We ran DFT-PBEsol on zinc-blende InP [F-43m] (under biaxial strain of -1.5% in the (001) plane) and found that its electron band mass is 0.05 m_e. In the lab, unstrained InP (zincblende, F-43m) shows an electron mass of 0.08 m_e (298 K). We ran PBE+D3+U on ZnSiN2 [R-3m] and found that its electron band mass is 0.41 m_e. We ran revPBE on sphalerite ZnSe and found that its electron band mass is 0.11 m_e. As measured, it has an electron mass of 0.14 m_e (zincblende, 300 K). When ordered In0.5Al0.5N [R3m] is calculated with r²SCAN+D4, the electron band mass is 0.16 m_e. When rock-salt CsF [Fm-3m] (P = 6 GPa) is calculated with DFT (LDA), the electron band mass is 0.52 m_e. When zinc-blende ZnS [F-43m] (+3% biaxial strain in the (001) plane, other dimensions held) is calculated with optB88-vdW, the electron band mass is 0.15 m_e. Experiment gives unstrained ZnS (cubic, F-43m) an electron mass of 0.34 m_e. We ran DFT (r2SCAN) on Al3PAs2 [P3m1] and found that its electron band mass is 0.32 m_e. We ran DFT (LDA) on Li2CN2 [I4/mmm] (ε_biax = +3% in the (001) plane, all other strains zero) and found that its electron band mass is 0.73 m_e. We ran DFT-PBEsol on stishovite (SiO2) and found that its electron band mass is 0.44 m_e. Experiment gives SiO2 (amorphous) an electron mass of 0.5 m_e (film, tunnelling effective mass, thermally grown thin oxide, Fowler-Nordheim tunnelling). When SrCAs2 [R-3m] is calculated with GLLB-SC (remark: doubtful), the electron band mass is 0.96 m_e. When BaSb2O6 [P-31m] is calculated with DFT-PBEsol, the electron band mass is 0.42 m_e. When zinc-blende BP (ε_[001] = +2.4%, uniaxial) is calculated with GFN1-xTB (tight binding), the electron band mass is 0.53 m_e. Experiment gives unstrained BP (zincblende, F-43m) an electron mass of 0.67 m_e (300 K). When antifluorite Na2Se [Fm-3m] is calculated with DFT-PBEsol, the electron band mass is 0.23 m_e. When zinc-blende AlAs [F-43m] is calculated with DFT-PBEsol, the electron band mass is 0.31 m_e. In the lab, AlAs (F-43m) shows an electron mass of 0.71 m_e (density-of-states, X minimum). We ran DFT (r2SCAN) on rock-salt RbI and found that its electron band mass is 0.34 m_e. When it is measured, the electron mass is 0.72 m_e (polaron mass, low temperature, cyclotron resonance). We ran DFT-PBE on perovskite KMgF3 [Pm-3m] (at 3 GPa) and found that its electron band mass is 0.52 m_e. When In2ScYN4 [R-3m] is calculated with DFT (LDA), the electron band mass is 0.59 m_e. We ran DFT-PBE on rock-salt SrS ([001], [110] shear strain component = +1.5%) (remark: doubtful) and found that its electron band mass is 0.40 m_e. We ran DFT-PBEsol on rutile SnO2 [P42/mnm] (-1.5% biaxial strain in the (001) plane) and found that its electron band mass is 0.18 m_e. As measured, unstrained SnO2 (P42/mnm) has an electron mass of 0.3 m_e (density-of-states). We ran WC on rock-salt CaS [Fm-3m] ([001] axis strained by +2.4%, remaining dimensions unchanged) (remark: doubtful) and found that its electron band mass is 0.41 m_e. We ran TPSS on RbICl2 [R-3m] (on the lattice of CsICl2) and found that its electron band mass is 1.12 m_e. We ran DFT-PBEsol on zinc-blende GaSb (P = 4 GPa) (remark: doubtful) and found that its electron band mass is 0.03 m_e. As measured, GaSb (F-43m) at ambient pressure has an electron mass of 0.04 m_e (298 K). When vacancy-ordered double perovskite ZrRb2Cl6 [Fm-3m] is calculated with DFT-PBE (remark: doubtful), the electron band mass is 1.94 m_e. When ZnLiP [F-43m] (P = 12 GPa) is calculated with LDA (VWN), the electron band mass is 0.31 m_e. We ran DFT (LDA) on Mo2SrBaO8 [I-4] (remark: doubtful) and found that its electron band mass is 2.06 m_e. When hexagonal K3Sb is calculated with DFT (LDA), the electron band mass is 0.12 m_e. When BeCl2 [P3_121] is calculated with DFT (r2SCAN), the electron band mass is 0.44 m_e. When Ca2ZnN2 [I4/mmm] (+1.6% biaxial strain in the (001) plane, other dimensions held) is calculated with GLLB-SC (remark: doubtful), the electron band mass is 0.45 m_e. When cubic diamond (C) is calculated with DFT-PBEsol, the electron band mass is 0.40 m_e. As measured, C (Fd-3m) has an electron mass of 0.386 m_e (diamond, single crystal, conductivity, time-resolved cyclotron resonance). We ran DFT-PBEsol on ScYN2 [P-4m2] and found that its electron band mass is 0.74 m_e. When ordered Cs0.75Na0.25Cl [Pm-3m] is calculated with DFT (LDA), the electron band mass is 0.45 m_e. When Mg2BaSb2 [P-3m1] (P = 4.5 GPa) is calculated with LAK, the electron band mass is 0.35 m_e.